First-principles data

formula; space group; case; theory; remark; result
Cu2Ru3TaTi4; Cm; neutral Ti on the Ru site (next to 3 Ta and 5 Ti), cell size N_atoms = 30; TASK; -; electronic density of states near the Fermi level (within about 0.4 eV) 0.699 states/eV per atom
CoRuMg2Sb2; C2/c; -; vdW-DF-cx; -; "electronic density of states near the Fermi level (within about 0.4 eV) 0.585 states/eV per atom; spin polarisation in the vicinity of the Fermi level -0.52 %; maximum local spin moment 0.456 Bohr magnetons"
Cu3AsS4; P-43m; Au on the As site, site fraction 1/4; DFT (r2SCAN); -; electronic density of states near the Fermi level (within about 0.4 eV) 0.502 states/eV per atom
Mo2TiWTe8; P1; -; DFT (r2SCAN); -; electronic density of states near the Fermi level (within about 0.4 eV) 0.446 states/eV per atom
inverse Heusler CoMn2Ge; F-43m; -; SOGGA; doubtful; "electronic density of states near the Fermi level (within about 0.4 eV) 0.781 states/eV per atom; spin polarisation in the vicinity of the Fermi level 64.86 %; maximum local spin moment 2.659 Bohr magnetons"
Ag4LaCa2Ba; R-3m; neutral La on the Ag site (next to 6 Ag, 3 Ba, 4 Ca and 1 La), cell size N_atoms = 32; HSEsol; -; electronic density of states near the Fermi level (within about 0.4 eV) 0.604 states/eV per atom
CuHfP2; P4/nmm; Co substituting for Cu, 1 in 8; r²SCAN+rVV10; -; electronic density of states near the Fermi level (within about 0.4 eV) 0.276 states/eV per atom
Al2Co; P4/mmm; -; r²SCAN+rVV10; -; electronic density of states near the Fermi level (within about 0.4 eV) 0.394 states/eV per atom
MgLaSn; P63/mmc; neutral Mg vacancy, 36-atom cell; DFT (PBEsol); -; electronic density of states near the Fermi level (within about 0.4 eV) 0.525 states/eV per atom
Zr4CoIrPt2Cu4Al4; I-42m; -; vdW-DF-C09; -; electronic density of states near the Fermi level (within about 0.4 eV) 0.539 states/eV per atom
Bi2SnZr6; P31m; neutral Bi on the Zr site (4-fold site), cell size N_atoms = 27; DFT (r2SCAN); -; electronic density of states near the Fermi level (within about 0.4 eV) 0.597 states/eV per atom
Sn3Ta2Se10; P-1; Bi on the Sn site (site 1 of 2), site fraction 1/6; HSE06+D3(BJ); -; electronic density of states near the Fermi level (within about 0.4 eV) 0.172 states/eV per atom
SnGeSi14C4; Pm; -; AM05; -; electronic density of states near the Fermi level (within about 0.4 eV) 0.086 states/eV per atom
Au9PdPt2; P4/mmm; -; DFT (r2SCAN); -; electronic density of states near the Fermi level (within about 0.4 eV) 0.389 states/eV per atom
Ru4LaB4; P42/n; -; vdW-DF2; -; electronic density of states near the Fermi level (within about 0.4 eV) 0.569 states/eV per atom
PdZr2Ge2; C2/m; -; vdW-DF3-opt1; -; electronic density of states near the Fermi level (within about 0.4 eV) 0.496 states/eV per atom
AlGa4Cu; I4/mcm; -; DFT-LDA; -; electronic density of states near the Fermi level (within about 0.4 eV) 0.323 states/eV per atom
GaRu4Sc5; P4/mmm; neutral vacant Ru site (site 2 of 2), cell size N_atoms = 40; DFT (r2SCAN); -; electronic density of states near the Fermi level (within about 0.4 eV) 0.605 states/eV per atom
Ba2RuIrGa6; Fm-3m; -; DFT (r2SCAN); -; electronic density of states near the Fermi level (within about 0.4 eV) 0.359 states/eV per atom
MoTa3; P4/nmm; neutral vacant Mo site, cell size N_atoms = 32; HISS; -; electronic density of states near the Fermi level (within about 0.4 eV) 0.837 states/eV per atom
L21 AlCo2Ta; -; W on the Al site, site fraction 1/8; OFR2; -; "electronic density of states near the Fermi level (within about 0.4 eV) 0.297 states/eV per atom; spin polarisation in the vicinity of the Fermi level 74.64 %; total spin moment m_s of the cell 18.98 Bohr magnetons; maximum local spin moment 1.267 Bohr magnetons"
Ga2ScLa; Fm-3m; -; HSE12; -; electronic density of states near the Fermi level (within about 0.4 eV) 0.346 states/eV per atom
Pt6Ir2GeSi7; Pm; -; r²SCAN+D3(BJ)-ATM; -; electronic density of states near the Fermi level (within about 0.4 eV) 0.199 states/eV per atom
AlV2N; R-3m; neutral vanadium on the Al site, cell size N_atoms = 28; hybrid DFT (HSE06); -; electronic density of states near the Fermi level (within about 0.4 eV) 0.581 states/eV per atom